DFT (PBEsol) gives NaLi2F3 in P2/m (+0.5% biaxial strain in the (010) plane) (remark: doubtful) a hole mass (harmonic mean over directions) of 2.598 m_e.
MACE-MPA-0 (machine-learned potential) gives trigonal LiPdGaCl6 in P-31c, no. 163 a formation energy of -1.03 eV/atom.
rev-vdW-DF2 predicts that orthorhombic MoW2NbC4 in Pmm2, no. 25 (at a pressure of 5 GPa) has a density of states within about 0.2 eV of the Fermi level of 0.360 states/eV per atom.
DFT (PBE) predicts that Hg3Li in P63/mmc has a volume of 22.4 Å³/atom.
B3LYP gives cubic potassium hexachlorotellurate(IV) (at a pressure of 1 GPa) a calculated smallest direct gap of 3.841 eV.
HSEsol gives tetragonal ordered W0.5Mo0.5O3 in P4mm, no. 99 (uniaxial [100] strain of +0.8%) a calculated smallest direct gap of 1.131 eV.
DFT (PBEsol) predicts that trigonal Al2NP in P3m1, no. 156 (+2.25% [0001]/[1-100] shear strain) (remark: without LO-TO splitting) has a highest zone-center phonon of 646 cm-1.
PBE+rVV10L gives tetragonal Pb2TiRuO6 in I4/m, no. 87 a formation energy of -1.73 eV/atom.
DFT (PBE) gives tetragonal NiIn3 in P4/mmm, no. 123 a resistivity times mean free path, ρλ (in the basal plane) of 9.406 10⁻¹⁶ Ω m², a resistivity times mean free path, ρλ (along c) of 11.11 10⁻¹⁶ Ω m² and a Poisson's ratio (Hill average) of 0.403.
LDA (VWN) predicts that cubic perovskite yttrium monoaluminate (at a pressure of 5 GPa) has an electron effective mass of 0.44 m_e.
PBE+U gives orthorhombic Na2FeGaF7 in Imma, no. 74 a formation energy of -2.90 eV/atom.
DFT (PBEsol) gives tetragonal WSiC2 in I-42d, no. 122 ((001) biaxial strain, ε = -1%) a strain normal to the (001) plane of 1.302 %.